DFT results

We ran r²SCAN+rVV10 on the etch step *Ga + *OH + HCl(g) → *Ga-Cl + H2O(g) (HCl turning OH into H2O; once the site has reacted with 1 HCl) on unpassivated β-Ga$_2$O$_3$ (010) surface (in-plane cell area of 1.37 nm²) (remark: the surface is metastable, as it has a lower form) and found that its Ga-Cl distance at the transition state (a bond that the reaction forms) is 2.54 Å, its O-H distance at the transition state (a bond that the reaction forms) is 1.45 Å, its scissile Cl–H bond length in the transition structure is 1.40 Å, its transition-state O-Ga bond length, shorter of the two bonds broken is 1.94 Å, its O···Ga distance in the TS, longer of the two bonds that break is 2.20 Å and its TS imag. freq. (lower limit) is 233 cm-1.